Computed values

We ran r2SCAN+rVV10 on the band of the antisymmetric Si-O stretch of O bonded to two Si (one mode per cell) at the reacting site after the step O-H* + SiMe3Cl → O-SiMe2Cl* + CH4 on α-cristobalite SiO2(101) with 4.9 single silanols per nm² (1.6 nm² cell) (remark: the product may have lower forms) and found that its mean length of the stretching bonds is 1.621 Å and its Cartesian force constant between the bond's two atoms (along the bond) is 26.1 eV/Å². When the band of the Ge-H stretch of GeH bonded to three Ge (3 modes per cell) at the reacting site after the step H2S(g) → SH* + H* (at two bonded surface atoms (bare Ge and bare Ge)) on H-terminated Ge(110) (apart from the reaction site) (1.4 nm² cell) is calculated with GGA-PBEsol (remark: the product may have lower forms), the mean length of the stretching bonds is 1.550 Å. We ran GGA-PBEsol on the band of the Ga-H stretch of GaH bonded to three N (one mode per cell) at the reacting site after the step H2(g) → H* + H* (at an adatom and the nearest rest atom (bare Ga and bare Ga)) on clean GaN(0001)-2×2 with Ga adatoms (1.0 nm² cell) (remark: the product may have lower forms) and found that its mean length of the stretching bonds is 1.557 Å. We ran rev-vdW-DF2 on the band of the antisymmetric N-H stretch of weakly hydrogen-bonded NH2 bonded to Al (3 modes per cell) at the reacting site after the step N-H* + HfCl4 → N-HfCl3* + HCl on AlN(10-10) with NH2 and H coadsorbed one per site on all first-layer Al and N atoms respectively (0.9 nm² cell) (remark: the product may have lower forms) and found that its mean length of the stretching bonds is 1.023 Å. When the band of the Hf-O stretch of O bonded to C and Hf (mixed with the antisymmetric Hf-O stretch of O bonded to C and two Hf; one mode per cell) at the reacting site after the step O-H* + Hf(OMe)4 → O-Hf(OMe)3* + MeOH on (-111) facet of monoclinic HfO2 hydroxylated to 2.3 terminal and 2.3 bridging OH sites per nm² (1.3 nm² cell) is calculated with r2SCAN+rVV10 (remark: the product may have lower forms), the mean length of the stretching bonds is 1.936 Å, the Cartesian force constant between the bond's two atoms (along the bond) is 21.4 eV/Å² and the share of the named motion in the band is 35 %. When the band of the Al-O stretch of OH bonded to two Al and Hf (mixed with the motion of the slab's own bonds; Hf-O stretch of OH bonded to Hf; one mode per cell) at the reacting site after the step O-HfCl3* + H2O → O-HfCl2(OH)* + HCl (earlier: HfCl4 binds at O-H and loses Cl as HCl) on OH-terminated α-Al2O3(0001) with 15.3 bridging OH nm⁻² (1.4 nm² cell) is calculated with GGA-PBEsol (remark: the product may have lower forms), the mean length of the stretching bonds is 1.863 Å. We ran rev-vdW-DF2 on the band of the Zn-O stretch of OH bonded to Zn (mixed with the torsion of OH bonded to Zn; 4 modes per cell) on hydroxylated wurtzite ZnO(10-10), with 3.0 terminal OH, 3.0 bridging OH and 3.0 H2O per nm² (1.3 nm² cell) and found that its mean length of the stretching bonds is 1.946 Å. We ran rev-vdW-DF2 on the band of the Ge-H stretch of GeH bonded to Ge and two Si (one mode per cell) at the reacting site after the step H2O(g) → OH* + H* (at the two atoms of one dimer (bare Ge and bare Ge)) on Si(001)-2×1 with adsorbed H on all spectator sites (2.4 nm² cell) (remark: the product may have lower forms) and found that its mean length of the stretching bonds is 1.553 Å. When the band of the symmetric N-H stretch of hydrogen-bonded NH2 bonded to Si (one mode per cell) at the reacting site after the step N-H* + MoCl5 → N-MoCl4* + HCl on β-Si3N4(0001) with 6.0 NH2 and 6.0 NH per nm² (1.5 nm² cell) is calculated with rev-vdW-DF2 (remark: the product may have lower forms), the mean length of the stretching bonds is 1.025 Å. We ran GGA-PBEsol on the band of the symmetric C-H stretch of CH3 bonded to N (4 modes per cell) at the reacting site after the step Hf(NMe2)4 → Hf(NMe2)3* + NMe2* on bare (0001)-oriented Ru (1.0 nm² cell) (remark: the product may have lower forms) and found that its mean length of the stretching bonds is 1.117 Å.